Simulation summary

freestanding ZrO<sub>2</sub> membrane with (101) faces and 12 cation layers, derived from the polar oIII polymorph (Pca2_1), polar axis c, with 1 × (OH⁻ added on the positive face and H⁺ added on the negative face) per 37 Å² cell by r2SCAN+rVV10 (remark: not checked against measurements) → cation Bader charge averaged over cation layer 1 (layer 1 at the positive polar face) 2.62 e, cation Bader charge averaged over cation layer 2 (layer 1 at the positive polar face) 2.66 e, cation Bader charge averaged over cation layer 3 (layer 1 at the positive polar face) 2.68 e, cation Bader charge averaged over cation layer 4 (layer 1 at the positive polar face) 2.68 e, cation Bader charge averaged over cation layer 5 (layer 1 at the positive polar face) 2.68 e, cation Bader charge averaged over cation layer 6 (layer 1 at the positive polar face) 2.68 e